DFT results

## AgHg$_2$GaS$_4$ in I$\bar{4}$2m, #121
PET-OMat-S (machine-learned potential) results
polycrystalline shear modulus in the Voigt-Reuss-Hill approximation: 17.83 GPa
Young's modulus E in the Hill approximation: 48.15 GPa
elastic constant C$_{11}$: 68.23 GPa
elastic constant C$_{12}$: 47.21 GPa
elastic constant C$_{13}$: 46.77 GPa
elastic constant C$_{33}$: 65.81 GPa

## BaLaAs in Fmmm, #69
PET-OMat-S (machine-learned potential) results
polycrystalline shear modulus in the Voigt-Reuss-Hill approximation: 15.50 GPa
Young's modulus E in the Hill approximation: 39.85 GPa
Poisson's ratio (Voigt–Reuss–Hill average): 0.285
v$_L$ (polycrystal): 3.009 km s⁻¹
polycrystalline shear wave velocity: 1.650 km s⁻¹
Debye characteristic temperature from elastic data: 168.8 K

## In$_6$AlAs$_6$Sb in R3m, #160
SevenNet-l3i5 (machine-learned potential) results
polycrystalline shear modulus in the Voigt-Reuss-Hill approximation: 20.61 GPa
Young's modulus E in the Hill approximation: 54.18 GPa
elastic constant C$_{11}$: 78.12 GPa
elastic constant C$_{12}$: 35.19 GPa
elastic constant C$_{13}$: 31.65 GPa
elastic constant C$_{33}$: 84.55 GPa

## MgCu$_2$SnSe$_4$ in Pmn2$_1$, #31
DFT-PBEsol results
polycrystalline shear modulus in the Voigt-Reuss-Hill approximation: 19.96 GPa
Young's modulus E in the Hill approximation: 53.88 GPa
Poisson's ratio (Voigt–Reuss–Hill average): 0.350
v$_L$ (polycrystal): 4.096 km s⁻¹
polycrystalline shear wave velocity: 1.969 km s⁻¹
Debye characteristic temperature from elastic data: 229.7 K

## Na4BaAs2 in R-3m
PET-OMAD-S+D3(BJ) (machine-learned potential) results
polycrystalline shear modulus in the Voigt-Reuss-Hill approximation: 20.21 GPa
Young's modulus E in the Hill approximation: 49.65 GPa
elastic constant C$_{11}$: 67.93 GPa
elastic constant C$_{12}$: 18.19 GPa
elastic constant C$_{13}$: 15.49 GPa
elastic constant C$_{33}$: 45.50 GPa

## CdHg$_5$Te$_6$ in P31m, #157
Stillinger-Weber (force field) results
polycrystalline shear modulus in the Voigt-Reuss-Hill approximation: 15.28 GPa
Young's modulus E in the Hill approximation: 40.91 GPa
maximum zone-centre phonon frequency ω$_{max}$ of the modelled cell: 186.7 cm⁻¹
mixing energy relative to CdTe and HgTe in the P63mc structure: 0.008 meV/atom
Poisson's ratio (Voigt–Reuss–Hill average): 0.339
v$_L$ (polycrystal): 2.852 km s⁻¹

## ordered Sc$_2$Te$_{2.25}$Se$_{0.75}$ in Pm, #6
PET-MAD-S 1.6 (machine-learned potential) results
polycrystalline shear modulus in the Voigt-Reuss-Hill approximation: 22.48 GPa
Young's modulus E in the Hill approximation: 57.01 GPa
maximum zone-centre phonon frequency ω$_{max}$ of the modelled cell: 245.0 cm⁻¹
Poisson's ratio (Voigt–Reuss–Hill average): 0.268
v$_L$ (polycrystal): 3.566 km s⁻¹
polycrystalline shear wave velocity: 2.007 km s⁻¹

## CaCuBi in Pnma, #62
SevenNet-0 (machine-learned potential) results
polycrystalline shear modulus in the Voigt-Reuss-Hill approximation: 14.77 GPa
Young's modulus E in the Hill approximation: 39.86 GPa
Poisson's ratio (Voigt–Reuss–Hill average): 0.349
v$_L$ (polycrystal): 2.997 km s⁻¹
polycrystalline shear wave velocity: 1.442 km s⁻¹
Debye characteristic temperature from elastic data: 166.5 K